Simulation summary

* ZrNbCN (P4/mmm, no. 123), under biaxial strain of +1% in the (001) plane: PBEsol out-of-plane strain normal to (001) -0.294 %
* Al3GaAs4 (P-43m, no. 215): PBEsol0 theoretical E_gap 2.64 eV [observed: Ga0.25Al0.75As (alloy, F-43m): band gap 2.0 eV (300 K, indirect, Schottky barrier photoresponse)]
* Mg3Sb2 (P-3m1, no. 164): GW (G₀W₀@PBEsol) theoretical E_gap 0.56 eV [observed: band gap 0.82 eV (0 K)]
* SnGe (R3m), -0.8% biaxial strain in the (0001) plane: GFN1-xTB (tight binding) average volume per atom 28.3 Å³ per atom